Relaxed structures from a DFT study of the aqueous cleavage of the Ge-Ge bond of GeH2(OH)-GeH3 (a cluster model of germanium) by HF2⁻ with NH4⁺; 3 further explicit waters, its parts already together

They can include metastable forms and fragments. Learned potentials proposed many of the starting structures.

The reactants' complex (2 F, 2 Ge, 17 H, 1 N and 4 O atoms, singlet), relaxed in B3LYP-D4 in a continuum of water:
26
pbc="F F F"
O -0.786 0.935 -1.195
Ge 0.93 1.445 -1.675
Ge 1.672 3.159 -0.109
F -2.846 -0.972 2.312
F -3.034 -2.558 0.679
N -1.075 -1.877 -1.105
O 1.415 -2.503 0.105
O 1.511 -0.422 1.866
O -0.911 0.754 1.573
H -1.459 1.551 -1.527
H 1.689 0.112 -1.585
H 0.827 1.926 -3.136
H 2.861 3.932 -0.711
H 2.109 2.527 1.224
H 0.512 4.138 0.15
H -2.95 -1.762 1.514
H -1.204 -2.324 -2.017
H -1.075 -0.841 -1.219
H -1.847 -2.165 -0.46
H -0.154 -2.164 -0.7
H 2.134 -2.394 -0.535
H 1.512 -1.74 0.733
H 0.621 0.016 1.785
H 2.144 0.264 1.604
H -1.631 0.135 1.836
H -0.964 0.828 0.594

The products' complex (2 F, 2 Ge, 17 H, 1 N and 4 O atoms, singlet), relaxed in B3LYP-D4 in a continuum of water:
26
pbc="F F F"
O 0.257 -1.541 0.207
Ge -1.534 -1.786 0.469
Ge -0.048 -0.819 -3.403
F -1.41 -3.541 -0.244
F -1.521 0.081 1.205
N 1.362 0.966 -0.296
O 0.038 0.573 3.303
O -1.246 2.19 -0.404
O 2.296 1.722 2.285
H 0.621 -2.311 -0.257
H -2.471 -1.296 -0.634
H -1.949 -2.276 1.856
H -0.645 -2.188 -3.042
H -0.119 -0.616 -4.928
H -0.844 0.294 -2.703
H -1.656 1.98 -1.257
H 0.532 1.563 -0.48
H 2.013 1.013 -1.085
H 1.826 1.282 0.583
H 1.018 -0.015 -0.167
H 1.422 -0.759 -2.951
H -0.569 0.402 2.541
H -0.464 1.143 3.905
H -1.465 1.421 0.175
H 3.053 1.205 2.6
H 1.505 1.314 2.723

An intermediate (2 F, 2 Ge, 17 H, 1 N and 4 O atoms, singlet), relaxed in B3LYP-D4 in a continuum of water:
26
pbc="F F F"
O -1.848 -2.38 -0.449
Ge 0.021 -1.305 -1.571
Ge 1.372 -2.159 0.261
F -0.792 1.264 1.647
F 1.366 -0.356 -2.513
N -0.752 2.659 -0.567
O -2.211 -0.879 1.745
O 1.942 1.944 -1.142
O 1.812 1.327 1.554
H -2.011 -1.858 0.385
H -0.919 -0.112 -1.379
H -0.358 -2.259 -2.711
H 2.823 -1.658 0.124
H 0.8 -1.704 1.614
H 1.362 -3.699 0.209
H -3.128 -0.59 1.861
H -1.426 2.323 -1.262
H 0.221 2.497 -0.916
H -0.905 3.66 -0.41
H -0.861 2.116 0.344
H -1.668 -0.036 1.705
H 1.816 1.119 -1.656
H -1.658 -3.285 -0.158
H 2.01 1.654 -0.201
H 0.823 1.244 1.648
H 2.169 0.473 1.836

An intermediate (2 F, 2 Ge, 17 H, 1 N and 4 O atoms, singlet), relaxed in B3LYP-D4 in a continuum of water:
26
pbc="F F F"
O 2.01 1.006 -0.863
Ge 1.611 2.494 -1.763
Ge 0.659 -1.775 -2.017
F -2.925 0.899 1.215
F -0.063 2.924 -1.208
N -2.128 -1.725 0.632
O -0.928 2.203 1.302
O 1.219 0.624 1.697
O 0.453 -2.039 1.689
H 1.624 0.176 -1.295
H 2.484 3.622 -1.23
H 1.439 2.244 -3.257
H -0.94 -1.914 -2.024
H 0.876 -2.994 -0.994
H 0.874 -2.665 -3.326
H 1.605 0.792 0.797
H -2.807 -2.429 0.941
H -1.969 -1.823 -0.382
H -2.486 -0.772 0.838
H -1.206 -1.869 1.116
H -2.049 1.471 1.246
H -0.699 2.527 0.405
H -0.156 1.626 1.555
H 1.893 0.907 2.334
H 0.832 -2.402 0.868
H 0.78 -1.109 1.724

An intermediate (2 F, 2 Ge, 17 H, 1 N and 4 O atoms, singlet), relaxed in B3LYP-D4 in a continuum of water:
26
pbc="F F F"
O -0.483 -2.61 0.346
Ge 0.004 -1.11 -0.899
Ge -1.645 0.416 0.032
F 0.617 0.536 -2.162
F -2.774 -3.308 0.399
N 1.886 2.105 -0.399
O -1.168 2.096 -3.346
O 1.655 0.881 2.132
O 0.296 -1.446 2.696
H 0.069 -3.393 0.188
H 1.467 -1.101 -0.44
H -0.302 -1.874 -2.194
H -2.73 0.71 -1.025
H -0.979 1.75 0.418
H -2.324 -0.181 1.279
H -1.78 -3.007 0.37
H 1.802 1.623 0.528
H 1.442 3.028 -0.343
H 2.877 2.228 -0.633
H 1.41 1.529 -1.142
H -1.974 1.984 -2.82
H -0.51 1.503 -2.905
H 1.159 0.039 2.297
H 2.517 0.75 2.555
H -0.02 -1.917 1.883
H -0.512 -1.232 3.187
